Relaxed structures from a DFT study of a Si dangling bond (backed by three Si) near the interface of SiO2 on Si0.75Ge0.25(001) strained to Si

They can include metastable forms and reference structures, such as a clean host or a free molecule. Learned potentials proposed many of the starting structures, and made any amorphous part.

A reaction's end (Ge20H6O69Si113, charge +1, net moment 1 μB), relaxed in r2SCAN:
208
Lattice="10.8886 0 0 0 10.8886 0 0.5327 0.1803 30.2467" pbc="T T T"
H 5.804 5.938 0.149
O 2.845 8.183 0.149
O 8.331 2.721 0.245
Si 1.668 7.112 0.59
Si 3.949 9.319 0.638
Si 1.291 1.256 0.695
Si 4.348 4.065 0.731
Si 9.156 9.102 0.722
Si 7.273 1.557 0.751
Si 9.457 3.778 0.839
Si 7.487 7.363 0.874
Si 2.799 5.435 1.878
Si 2.827 0.026 1.972
Si 8.342 5.492 2.022
Si 0.099 8.196 1.959
Si 5.572 8.196 1.971
Si 5.704 2.736 2.07
Si 8.303 10.839 2.085
Si 0.066 2.595 2.161
Si 4.21 1.385 3.336
Si 1.505 4.048 3.332
Si 4.213 6.766 3.293
Si 1.469 9.545 3.347
Si 6.998 4.134 3.428
Si 9.72 6.809 3.394
Si 6.881 9.54 3.415
Si 9.631 1.266 3.511
Si 2.885 2.748 4.724
Si 2.866 8.168 4.667
Si 8.311 8.178 4.726
Si 8.324 2.732 4.786
Ge 0.156 5.399 4.773
Ge 5.54 5.435 4.772
Ge 0.13 10.813 4.848
Ge 5.518 10.899 4.794
Ge 1.545 6.825 6.148
Si 4.16 9.491 6.147
Ge 1.524 1.385 6.16
Ge 6.941 1.396 6.187
Si 9.668 4.048 6.184
Si 4.193 4.066 6.175
Ge 6.956 6.834 6.16
Si 9.619 9.471 6.204
Si 8.312 5.419 7.53
Si 11.01 8.146 7.544
Si 5.549 8.187 7.537
Si 2.852 10.865 7.54
Si 5.556 2.745 7.561
Si 11.02 2.717 7.566
Si 2.875 5.437 7.558
Si 8.3 10.876 7.56
Si 4.19 1.371 8.882
Si 9.644 1.363 8.927
Si 1.516 4.061 8.906
Si 6.956 4.075 8.91
Si 4.212 6.824 8.922
Si 9.658 6.781 8.892
Si 1.485 9.507 8.898
Si 6.919 9.527 8.906
Si 8.299 8.154 10.228
Si 2.886 2.731 10.28
Si 8.305 2.739 10.303
Ge 5.579 5.431 10.301
Ge 11.007 5.396 10.284
Si 2.856 8.193 10.286
Ge 5.529 10.903 10.282
Ge 11.001 10.854 10.306
Ge 1.537 1.366 11.692
Ge 6.894 1.411 11.712
Si 4.222 4.062 11.703
Si 9.658 4.057 11.717
Ge 1.517 6.786 11.683
Ge 6.981 6.826 11.709
Si 9.598 9.466 11.653
Si 4.168 9.561 11.695
Si 10.939 8.098 13.015
Si 5.559 8.23 13.008
Si 8.225 10.818 12.993
Si 11.041 2.713 13.061
Si 2.914 5.427 13.078
Si 8.338 5.426 13.108
Si 2.861 10.899 13.146
Si 5.54 2.778 13.171
Si 9.604 1.284 14.259
Si 1.42 9.425 14.323
Si 1.557 4.055 14.419
Si 4.269 6.882 14.382
Si 6.882 9.525 14.438
Si 6.977 4.132 14.515
Si 9.65 6.797 14.508
Si 4.187 1.417 14.57
Si 10.899 10.75 15.592
Si 8.375 2.648 15.712
Si 2.806 8.156 15.71
Ge 11.093 5.411 15.828
Si 8.278 8.221 15.81
Ge 5.77 5.739 15.853
Ge 5.582 10.916 15.914
Si 3.029 2.972 15.955
O 1.078 0.898 16.284
Si 10.078 3.617 16.989
Si 4.208 4.602 17.095
Si 1.815 6.575 17.136
Si 3.955 9.615 17.101
Si 9.422 9.759 17.107
Si 7.299 1.161 17.165
Si 0.812 2.004 17.44
O 2.32 2.62 17.453
Ge 6.941 7.185 17.503
O 3.028 5.605 17.662
O 8.369 10.905 17.66
H 3.023 10.541 17.802
O 5.016 3.978 18.363
H 9.65 3.982 18.352
O 9.995 8.971 18.429
O 6.802 2.011 18.467
O 1.107 7.219 18.453
Si 5.345 8.575 18.615
O 11.197 1.192 18.749
Si 6.322 3.412 19.119
O 7.55 4.48 19.151
O 9.592 6.422 19.2
Si 10.632 7.678 19.18
Si 8.01 6.033 19.378
O 5.938 9.87 19.458
O 4.767 7.542 19.764
Si 10.917 1.247 20.336
O 5.85 3.132 20.625
O 9.328 1.194 20.706
O 11.034 8.149 20.676
O 0.667 2.625 20.854
O 4.644 0.813 21.016
O 7.733 6.342 20.965
Si 5.637 10.431 20.953
O 0.7 10.796 20.972
O 3.252 2.996 21.237
Si 4.561 7.693 21.367
Si 4.708 2.366 21.466
O 1.58 4.994 21.594
Si 10.931 9.461 21.616
O 7.035 10.917 21.581
O 3.032 7.298 21.713
Si 8.591 0.281 21.836
Si 1.766 3.373 21.759
O 4.929 9.221 21.78
O 9.354 9.742 21.885
O 5.51 6.697 22.21
Si 7.007 6.132 22.4
Si 2.315 6.096 22.519
O 6.98 4.577 22.879
O 5.192 2.552 23.008
O 0.79 9.188 23.016
O 8.734 1.018 23.265
O 1.481 2.862 23.266
O 3.459 5.263 23.316
O 1.33 6.701 23.643
O 7.706 6.99 23.589
Si 6.191 3.525 23.833
H 1.945 3.269 24.004
Si 0.668 8.074 24.171
O 10.023 7.768 24.496
Si 8.088 1.244 24.716
O 7.19 2.592 24.697
Si 3.901 5.15 24.849
O 5.321 4.391 24.902
Si 8.582 7.242 24.918
O 7.197 10.827 25.136
O 2.726 4.255 25.531
O 4.031 6.606 25.535
O 1.373 8.609 25.509
O 8.717 5.832 25.735
O 9.315 1.47 25.751
O 7.948 8.376 25.9
O 5.436 8.861 25.919
Si 6.888 9.58 26.125
H 2.811 10.625 26.064
O 0.757 2.715 26.401
Si 4.527 7.706 26.607
Si 2.136 9.461 26.645
Si 2.038 3.595 26.83
Si 10.151 2.259 26.872
O 9.353 3.639 27.229
Si 9.013 5.226 27.2
O 3.256 8.441 27.283
O 3.151 2.652 27.531
O 6.921 10.194 27.635
O 5.361 4.157 27.657
O 5.398 6.86 27.724
O 1.663 4.785 27.847
O 1.082 9.978 27.764
O 10.232 6.062 27.883
O 5.374 1.463 28.009
O 10.341 1.212 28.107
O 7.656 5.454 28.081
Si 4.58 2.839 28.233
Si 6.07 5.487 28.201
Si 6.173 0.234 28.722
Si 0.601 5.557 28.781
Si 11.011 10.78 28.785
O 9.903 9.749 29.391
O 1.403 6.761 29.499
O 5.132 10.198 29.552
O 7.252 0.942 29.686
O 4.404 3.229 29.802
H 2.374 2.358 29.943
O 10.898 4.509 29.85
O 5.808 5.417 29.917
O 0.944 0.334 30.103

A reaction's end (Ge20H6O69Si113, charge +1, net moment 1 μB), relaxed in r2SCAN:
208
Lattice="10.8886 0 0 0 10.8886 0 0.5327 0.1803 30.2467" pbc="T T T"
O 8.325 2.699 0.246
O 2.827 8.191 0.152
Si 3.95 9.314 0.637
Si 1.291 1.251 0.707
Si 4.411 4.123 0.663
Si 1.691 7.107 0.652
Si 9.152 9.079 0.734
Si 7.244 1.555 0.764
Si 7.482 7.347 0.83
Si 9.432 3.751 0.871
Si 2.826 5.407 1.88
Si 5.586 8.179 1.94
Si 2.836 0.026 1.977
Si 8.329 5.495 2.008
Si 0.098 8.197 1.979
Si 5.686 2.76 2.063
Si 8.297 10.833 2.074
Si 0.072 2.592 2.175
Si 4.218 1.394 3.333
Si 1.508 4.059 3.336
Si 4.219 6.769 3.281
Si 7.001 4.127 3.424
Si 9.711 6.798 3.392
Si 1.478 9.547 3.354
Si 6.87 9.53 3.398
Si 9.622 1.26 3.508
Si 2.885 2.748 4.723
Si 2.878 8.166 4.666
Si 8.305 8.177 4.718
Si 8.326 2.733 4.787
Ge 0.153 5.4 4.777
Ge 5.544 5.438 4.763
Ge 0.13 10.814 4.847
Ge 5.522 10.898 4.783
Ge 1.548 6.827 6.144
Si 4.167 9.495 6.145
Ge 1.525 1.387 6.16
Ge 6.94 1.394 6.183
Si 9.67 4.046 6.187
Si 4.197 4.068 6.169
Ge 6.956 6.833 6.158
Si 9.617 9.468 6.197
Si 8.313 5.42 7.53
Si 11.012 8.147 7.54
Si 5.552 8.188 7.536
Si 2.854 10.866 7.537
Si 0.135 2.718 7.568
Si 5.558 2.746 7.556
Si 2.879 5.438 7.554
Si 8.302 10.875 7.556
Si 4.193 1.374 8.879
Si 9.645 1.363 8.926
Si 1.52 4.063 8.905
Si 6.957 4.076 8.908
Si 4.214 6.825 8.92
Si 9.66 6.783 8.889
Si 1.487 9.508 8.895
Si 6.923 9.528 8.904
Si 8.303 8.155 10.227
Si 2.89 2.733 10.279
Si 8.307 2.74 10.301
Ge 5.581 5.433 10.299
Ge 11.011 5.398 10.282
Si 2.858 8.195 10.284
Ge 5.531 10.905 10.279
Ge 11.004 10.855 10.304
Ge 1.54 1.368 11.69
Ge 6.896 1.412 11.711
Si 4.225 4.065 11.703
Si 9.662 4.059 11.714
Ge 1.52 6.788 11.683
Ge 6.984 6.828 11.707
Si 9.603 9.468 11.652
Si 4.171 9.563 11.693
Si 10.944 8.101 13.015
Si 5.563 8.233 13.007
Si 8.23 10.82 12.992
Si 11.046 2.716 13.059
Si 2.918 5.43 13.078
Si 8.342 5.429 13.106
Si 2.865 10.902 13.145
Si 5.542 2.78 13.17
Si 9.61 1.286 14.257
Si 1.426 9.428 14.325
Si 1.561 4.056 14.42
Si 4.272 6.886 14.382
Si 6.885 9.527 14.437
Si 6.981 4.134 14.512
Si 9.654 6.799 14.507
Si 4.189 1.42 14.571
Si 10.902 10.751 15.592
Si 8.379 2.651 15.708
Si 2.812 8.161 15.714
Ge 11.098 5.415 15.827
Si 8.281 8.222 15.811
Ge 5.773 5.739 15.851
Ge 5.587 10.921 15.913
Si 3.03 2.973 15.958
O 1.078 0.895 16.295
Si 10.079 3.622 16.987
Si 4.211 4.604 17.095
Si 1.821 6.578 17.137
Si 3.963 9.621 17.104
Si 9.425 9.76 17.106
Si 7.306 1.165 17.162
Si 0.81 2.008 17.442
O 2.32 2.622 17.459
Ge 6.943 7.185 17.502
O 3.033 5.607 17.666
O 8.374 10.908 17.663
H 3.034 10.546 17.811
H 9.649 3.986 18.349
O 5.023 3.984 18.365
O 9.999 8.976 18.432
O 6.811 2.015 18.468
O 1.113 7.221 18.457
Si 5.352 8.579 18.616
O 11.191 1.203 18.756
Si 6.328 3.415 19.118
O 7.554 4.484 19.168
O 9.597 6.427 19.21
Si 10.638 7.682 19.18
Si 8.014 6.04 19.379
O 5.955 9.865 19.473
O 4.764 7.549 19.767
Si 10.91 1.254 20.34
O 5.852 3.129 20.624
O 9.322 1.196 20.721
O 11.041 8.154 20.679
O 0.653 2.633 20.866
O 4.646 0.808 21.017
O 7.739 6.354 20.971
Si 5.643 10.429 20.962
O 0.697 10.806 20.979
O 3.249 2.993 21.22
Si 4.559 7.696 21.368
Si 4.705 2.365 21.455
O 1.584 4.995 21.602
Si 10.933 9.466 21.615
O 7.032 10.919 21.609
O 3.031 7.302 21.723
Si 8.593 0.279 21.85
Si 1.768 3.372 21.756
O 4.933 9.22 21.791
O 9.355 9.739 21.892
O 5.506 6.692 22.209
Si 7.001 6.129 22.393
Si 2.319 6.097 22.525
O 6.986 4.574 22.872
O 5.176 2.559 23.002
O 0.791 9.194 23.021
O 8.749 1.004 23.288
O 1.499 2.859 23.267
O 3.461 5.271 23.33
O 1.326 6.702 23.648
O 7.686 6.982 23.605
Si 6.183 3.526 23.82
H 1.996 3.251 23.99
Si 0.669 8.077 24.168
O 10.019 7.767 24.492
Si 8.072 1.24 24.721
O 7.179 2.587 24.684
O 5.335 4.4 24.896
Si 3.911 5.149 24.861
Si 8.573 7.263 24.909
O 7.194 10.814 25.139
O 2.742 4.224 25.524
O 1.348 8.598 25.527
O 4.017 6.593 25.566
O 9.271 1.502 25.785
O 8.75 5.856 25.757
O 7.966 8.38 25.928
O 5.446 8.834 25.927
H 2.808 10.619 26.03
Si 6.878 9.579 26.144
O 0.763 2.667 26.377
Si 4.535 7.687 26.64
Si 2.144 9.462 26.637
Si 2.028 3.572 26.804
Si 10.167 2.236 26.886
Si 8.881 5.172 27.188
O 9.447 3.683 27.266
O 3.255 8.447 27.281
O 3.107 2.683 27.592
O 6.912 10.204 27.642
O 5.316 4.17 27.665
O 1.528 4.813 27.73
O 5.389 6.862 27.761
O 1.091 9.984 27.756
O 5.344 1.463 27.977
O 10.152 6.139 27.987
O 10.341 1.198 28.119
O 7.597 5.43 28.088
H 9.937 7.078 28.134
Si 4.568 2.848 28.266
Si 5.988 5.483 28.355
Si 6.141 0.249 28.721
Si 11.022 10.763 28.801
Si 0.659 5.502 28.864
O 9.938 9.682 29.372
O 1.407 6.735 29.529
O 5.102 10.204 29.536
O 7.219 0.96 29.682
O 4.405 3.157 29.845
O 10.854 4.454 29.818
H 2.341 2.351 29.936
O 5.755 5.397 29.953
O 0.934 0.323 30.121

A reaction's end (Ge20H6O69Si113, charge +1, net moment 1 μB), relaxed in HSE06:
208
Lattice="10.8886 0 0 0 10.8886 0 0.5327 0.1803 30.2467" pbc="T T T"
H 5.811 5.927 0.164
O 2.853 8.174 0.174
O 8.326 2.72 0.272
Si 1.676 7.103 0.61
Si 1.296 1.245 0.71
Si 4.354 4.069 0.744
Si 9.173 9.11 0.742
Si 3.951 9.312 0.658
Si 7.273 1.554 0.768
Si 9.456 3.772 0.859
Si 7.505 7.371 0.909
Si 2.809 5.437 1.899
Si 2.821 0.011 1.991
Si 8.345 5.486 2.042
Si 0.105 8.189 1.973
Si 5.577 8.194 1.986
Si 5.702 2.731 2.082
Si 8.306 10.839 2.099
Si 0.071 2.588 2.17
Si 4.206 1.38 3.343
Si 1.511 4.043 3.339
Si 4.218 6.766 3.309
Si 6.997 4.129 3.439
Si 9.722 6.806 3.404
Si 1.471 9.534 3.364
Si 6.885 9.537 3.423
Si 9.633 1.265 3.521
Si 2.887 2.745 4.731
Si 2.87 8.164 4.679
Si 8.313 8.175 4.73
Si 8.326 2.73 4.791
Ge 0.16 5.395 4.778
Ge 5.541 5.432 4.783
Ge 5.519 10.897 4.798
Ge 0.13 10.808 4.856
Ge 1.525 1.383 6.166
Ge 6.942 1.394 6.191
Si 9.669 4.045 6.187
Si 4.193 4.062 6.182
Ge 1.547 6.82 6.155
Ge 6.958 6.833 6.166
Si 4.162 9.49 6.152
Si 9.617 9.467 6.21
Si 8.315 5.415 7.531
Si 11.01 8.143 7.545
Si 5.549 8.186 7.54
Si 2.854 10.862 7.542
Si 5.557 2.744 7.562
Si 11.019 2.716 7.567
Si 2.877 5.432 7.563
Si 8.3 10.872 7.562
Si 4.191 1.37 8.879
Si 9.642 1.362 8.925
Si 1.516 4.058 8.905
Si 6.958 4.073 8.906
Si 4.211 6.823 8.92
Si 9.657 6.78 8.889
Si 1.485 9.503 8.894
Si 6.92 9.525 8.905
Si 8.299 8.151 10.222
Si 2.887 2.729 10.273
Si 8.304 2.737 10.298
Ge 5.58 5.43 10.294
Ge 11.008 5.396 10.28
Si 2.854 8.192 10.281
Ge 5.529 10.902 10.278
Ge 11.001 10.851 10.298
Si 9.598 9.464 11.644
Ge 1.537 1.363 11.682
Ge 6.893 1.411 11.71
Si 4.221 4.06 11.692
Si 9.656 4.056 11.707
Ge 1.517 6.786 11.681
Ge 6.98 6.826 11.701
Si 4.164 9.561 11.686
Si 11.039 2.712 13.044
Si 10.937 8.102 13.008
Si 5.553 8.23 12.995
Si 8.227 10.812 12.983
Si 2.917 5.423 13.067
Si 8.336 5.424 13.096
Si 2.861 10.896 13.137
Si 5.534 2.779 13.162
Si 9.608 1.282 14.24
Si 1.42 9.428 14.316
Si 1.554 4.051 14.398
Si 4.266 6.881 14.368
Si 6.876 9.522 14.421
Si 6.973 4.132 14.498
Si 9.643 6.8 14.491
Si 4.18 1.416 14.557
Si 10.893 10.751 15.579
Si 8.372 2.645 15.681
Si 2.807 8.153 15.696
Ge 11.091 5.411 15.796
Ge 5.769 5.741 15.838
Si 8.262 8.213 15.793
Si 3.016 2.969 15.938
Ge 5.578 10.914 15.895
O 1.061 0.883 16.301
Si 10.07 3.621 16.953
Si 7.298 1.164 17.137
Si 4.2 4.598 17.072
Si 1.811 6.57 17.113
Si 3.957 9.61 17.087
Si 9.408 9.754 17.076
Si 0.799 2.013 17.431
O 2.306 2.624 17.431
Ge 6.934 7.181 17.498
O 3.022 5.601 17.636
O 8.364 10.904 17.627
H 3.024 10.537 17.782
O 5.018 3.979 18.333
H 9.627 4.001 18.305
O 6.804 2.022 18.432
O 1.093 7.211 18.423
O 9.986 8.958 18.386
Si 5.339 8.577 18.612
O 11.181 1.241 18.758
Si 6.316 3.413 19.097
O 7.542 4.48 19.147
O 9.586 6.426 19.195
Si 10.626 7.68 19.153
Si 8.009 6.029 19.378
O 5.925 9.873 19.453
O 4.767 7.55 19.765
Si 10.908 1.27 20.343
O 5.833 3.123 20.596
O 11.036 8.171 20.637
O 9.324 1.215 20.723
O 0.66 2.639 20.878
Si 5.633 10.433 20.948
O 4.638 0.81 21.013
O 7.741 6.33 20.965
O 0.691 10.812 20.957
O 3.246 2.994 21.243
Si 4.57 7.698 21.367
Si 4.703 2.364 21.454
O 1.585 4.995 21.622
Si 10.925 9.472 21.587
O 7.032 10.918 21.566
O 3.047 7.291 21.715
Si 8.586 0.281 21.831
Si 1.767 3.375 21.777
O 4.929 9.226 21.777
O 9.348 9.744 21.851
O 5.532 6.716 22.209
Si 7.02 6.135 22.402
Si 2.324 6.104 22.532
O 6.97 4.584 22.883
O 5.199 2.553 22.987
O 0.775 9.194 22.988
O 8.725 0.983 23.274
O 1.491 2.858 23.281
O 3.462 5.278 23.336
O 1.337 6.727 23.643
O 7.733 6.98 23.591
Si 6.186 3.52 23.824
H 1.94 3.272 24.02
Si 0.671 8.1 24.159
O 10.034 7.786 24.51
Si 8.084 1.24 24.718
O 7.189 2.585 24.677
O 5.31 4.363 24.903
Si 3.904 5.142 24.864
Si 8.596 7.252 24.923
O 7.191 10.836 25.164
O 2.721 4.26 25.547
O 1.387 8.66 25.478
O 4.056 6.589 25.555
O 9.312 1.486 25.743
O 8.739 5.852 25.752
O 7.947 8.387 25.894
O 5.44 8.855 25.945
Si 6.886 9.583 26.143
H 2.833 10.644 26.101
O 0.762 2.708 26.412
Si 4.528 7.699 26.623
Si 2.14 9.472 26.644
Si 2.037 3.594 26.842
Si 10.151 2.259 26.87
O 9.364 3.645 27.227
Si 9.021 5.23 27.21
O 3.244 8.431 27.273
O 3.156 2.662 27.543
O 5.372 4.154 27.675
O 5.39 6.855 27.749
O 6.911 10.195 27.653
O 1.076 9.972 27.761
O 1.649 4.773 27.862
O 10.231 6.058 27.914
O 5.368 1.464 28.04
O 10.334 1.2 28.093
O 7.657 5.456 28.079
Si 4.582 2.844 28.25
Si 6.074 5.486 28.214
Si 6.169 0.234 28.744
Si 0.6 5.547 28.804
Si 11.013 10.779 28.782
O 9.917 9.75 29.411
O 1.415 6.739 29.525
O 5.136 10.199 29.579
O 7.247 0.941 29.707
O 4.399 3.247 29.812
O 10.895 4.507 29.875
O 5.824 5.413 29.931
H 2.414 2.352 29.985
O 0.954 0.351 30.087
